| formula | system | method | remark | electron affinity χ [eV] |
|---|---|---|---|---|
| ScBiSb2Te6 | 2D slab, +1.5% biaxial strain in its plane | DFT (PBEsol) | doubtful | 4.2 |
| NiCl2 | 2D slab, +1.2% biaxial strain in its plane | r2SCAN meta-GGA | - | 5.0 |
| LiAlBr4 | sheet, on the lattice of LiAlCl4 | r2SCAN+rVV10 | - | 3.3 |
| SnSSe | 2D slab | DFT (PBEsol) | - | 5.4 |
| Pt3SSe5 | 2D slab | DFT (PBEsol) | doubtful | 4.5 |
| GaSbTe3 | 2D slab | DFT (PBE) | - | 4.6 |
| ordered GaSe0.5S0.5 | 2D slab, +2% biaxial strain in its plane | DFT (PBE) | doubtful | 4.2 |
| Sb2SSeI2 | sheet, -3% biaxial strain in its plane | PBEsol+D3(BJ) | - | 4.1 |